Computed values

ScRhCuAl in F-43m, #216, (110) facet, 10.9 Å thick film / LDA / density of states within about 0.2 eV of the Fermi level 0.622 states/eV per atom
MgLaNi<sub>2</sub>P<sub>2</sub> in P-3m1, #164, Zn replacing Mg, 1 out of 4 / PBEsol / density of states within about 0.4 eV of the Fermi level 0.461 states/eV per atom